{"formula": "gas-phase ligand exchange NbH3Cp2 + AlCl3 → NbH3CpCl + AlCpCl2", "xc": "transition-state theory with Eckart tunneling on PBE0-D3(BJ)//ωB97X-D3(BJ)", "remark": "not checked against measurements; the pair may be trapped as a complex", "log10 of the high-pressure-limit rate constant (cm³ molecule⁻¹ s⁻¹) at 100 °C": -25.3, "log10 of the high-pressure-limit rate constant (cm³ molecule⁻¹ s⁻¹) at 200 °C": -22.4, "log10 of the high-pressure-limit rate constant (cm³ molecule⁻¹ s⁻¹) at 300 °C": -21.1, "log10 of the high-pressure-limit rate constant (cm³ molecule⁻¹ s⁻¹) at 400 °C": -20.1}
{"formula": "gas-phase dissociative ionization e⁻ + NbCl4(NEtMe) → NbCl4⁺ + NEtMe + 2 e⁻", "xc": "B2GP-PLYP-D3(BJ)//ωB97X-D3(BJ)", "remark": "not checked against measurements", "reaction threshold energy from thermochemistry at 0 K [eV]": 10.39}
{"formula": "intermediate of the gas-phase insertion Ru(CH3)Cp(CO)2 + SiF2 → Ru(SiF2CH3)Cp(CO)2", "case": "singlet, with both the old and the new bonds", "xc": "ωB97X-D3(BJ) (ωB97X-V for some structures)", "ΔS(298 K, 1 bar) relative to separated reactants [J/(mol K)]": -159.1}
{"formula": "bare wurtzite ZnO(10-10)", "case": "ordered monolayer of the carboxylic acid C13H26O2 (R-COOH → RCOO* + H*, R = dodecyl, H* on a surface anion), 2.98 molecules per nm², 1 per cell", "xc": "r2SCAN+rVV10 on rev-vdW-DF2 geometries", "remark": "this kind of calculation missed its lab check; such changes were mostly too negative", "work function change upon coating (vacuum level shift, no band bending) [eV]": -0.74}
{"formula": "bare Ni(111)", "case": "ordered monolayer of the phosphonic acid C12H24F3O3P (R-PO(OH)2 → RPO3H* + ½ H2, R = 12,12,12-trifluorododecyl), 3.85 molecules per nm², 1 per cell", "xc": "BEEF-vdW on rev-vdW-DF2 geometries", "remark": "not checked against measurements", "ΔE_rxn per molecule (vs uncoated surface + gas, negative if favourable) [eV]": -1.46, "substrate work function before coating [eV]": 5.28}
{"formula": "chlorinated rutile TiO2(110), with 2.6 terminal Cl and 2.6 bridging Cl per nm²", "case": "C atom (bonded to 2 H, C and S) of intact adsorbed EtSH, coverage 0.87 per nm²", "xc": "r2SCAN ΔSCF on r2SCAN+rVV10 geometries", "remark": "its lab check passed, but had no case like this", "C 1s BE (vs. E_vac of the adsorbate-free surface, one-point calibration to experiment) [eV]": 291.22}
{"formula": "elementary step CH3CH(CH3)CH3* → CH3CH(CH2)CH3* + H* on the Al/Cu-terminated θ-CuAl2(101) surface", "xc": "RPBE//rev-vdW-DF2", "transition-state energy relative to the gas-phase reactant [eV]": 1.96}
{"formula": "gaseous Cr(CO)4(NCMe)⁺", "case": "quartet, cation of: (acetonitrile)tetracarbonylchromium", "xc": "r2SCAN-D4//ωB97X-D3(BJ)", "remark": "a ground state's spin is unsure", "electronic energy difference E(doublet) − E(quartet) [eV]": -0.05}
{"formula": "near-interfacial Hf atom occupying one Si site in a stack of SiO2 on the polar planes of 4H-SiC", "case": "2.5 Å into the amorphous SiO2 from interface 2, the C face, (000-1), of 4H-SiC against SiO2, at a site bonded to 1 C + 3 O", "xc": "DFT-HSE06", "remark": "one site in one model; includes a wider rearrangement of the stack; its rebonding leaves an atom further out short of a bond; this method missed its lab check", "effective Hubbard correlation energy U of the defect at charge +1 [eV]": 1.72, "effective Hubbard correlation energy U of the defect at charge 0 [eV]": -0.36, "effective Hubbard correlation energy U of the defect at charge -1 [eV]": 1.21}
{"formula": "Hf–N bond cleavage in Hf(OH)3-NHHf(OH)3 (a cluster model of an oxidized hafnium nitride surface) by OH⁻ in aqueous solution", "case": "3 further explicit waters, etchant at 1 mol/L, hydrolysis", "xc": "LC-ωPBE-D3(BJ)/SMD//B3LYP-D4", "remark": "this method missed its lab check; the change with temperature is unreliable; the metal has fewer neighbors than in many solids, so may react far more easily than its film; the metal may hold too few waters; ωB97M-V's barriers on metals are below measured ones; forms with a further bridge, which can be much lower, were left out", "log10 of the Eyring rate constant per bond (s⁻¹) at 80 °C and 1 M etchant": 3.4}
{"formula": "outward diffusion of O at the Ru(0001) surface", "case": "the most weakly bound atom of an adsorbed layer of 15.7 O atoms/nm² (9 per cell), with the others left on the surface, from its most stable site 2.15 to 4.3 Å deep to that up to 2.15 Å deep", "xc": "rev-vdW-DF2", "remark": "not checked against measurements", "overall electronic energy barrier (w/o ZPVE) [eV]": 1.24, "ΔE_ZPE (transition state minus initial state) [eV]": -0.03, "rate prefactor ν at 300 °C [s⁻¹]": 8.9e+12}
{"formula": "shorted FeCAP made of (001)-oriented Pca21 ZrO2 and (111)-oriented, titanium-terminated TiN electrodes", "case": "8 cation planes thick, rock-salt TiN strained to fit the film, abrupt single-domain model, polarization counted from cubic fluorite, with 1 O removed for each outermost cation at its top interface, at the bottom electrode", "xc": "PBEsol with a finer k-mesh on r2SCAN+rVV10 geometries", "remark": "the same calculation in r2SCAN+rVV10 missed its lab check; a band edge is near the Fermi level in r2SCAN+rVV10, so carriers may spill into the film; electrons in the film probably pin an interface's barrier; includes any change in the interface's bonding", "switching-induced shift of the electron injection barrier (P away from minus toward the electrode) [eV]": 0.47}
{"formula": "Ir(111), with a quarter layer of O in fcc hollows (2×2)", "case": "Ti atom (bonded to 4 O, and to O of the surface) of intact adsorbed Ti(OMe)4, coverage 0.98 per nm²", "xc": "PBEsol ΔSCF on r2SCAN+rVV10 geometries", "remark": "its lab check passed, but had no case like this; its calibration, in a metal, may not carry over; a bond of the surface opens; less sure for a transition metal in a compound", "Ti 2p3/2 core-level binding energy (CLBE, Fermi-level reference, aligned to one measured peak) [eV]": 455.64}
{"formula": "excess Ir atom in non-crystalline GeS2", "case": "mean over cells' lowest sites", "xc": "DD-PBE0 on r2SCAN geometries", "remark": "not checked against measurements; a learned potential made the glass; the guest binds to a flaw of the glass in some cells; a charge between them is left out, as it didn't stay on the guest", "ε(3+/+) − Ev [eV]": 0.08}
{"formula": "Si vacancy near the interface of an Al2O3 layer on 4H-SiC(0001)", "case": "3.3 Å into the 4H-SiC from interface 1, the Si face, (0001), of 4H-SiC against Al2O3, at a site bonded to 4 C, Fermi level at the VBM of 4H-SiC, against Si", "xc": "HISS", "remark": "one site in one model; the defect moves or rebonds away from this site; not checked against measurements", "defect formation energy in charge state +2 [eV]": 3.95, "defect formation energy in charge state +1 [eV]": 5.53, "defect formation energy in charge state 0 [eV]": 7.98}
{"formula": "rock-salt CaO with 1 Zn for Ca in 16 formula units", "case": "stress-free, space group Im-3m, pseudocubic axes a ≤ b ≤ c", "xc": "DFT-PBEsol", "remark": "not checked against measurements; functionals give different space groups", "a [Å]": 4.735, "lattice parameter b [Å]": 4.735, "c-axis length [Å]": 4.735, "volume per formula unit [Å³]": 26.54}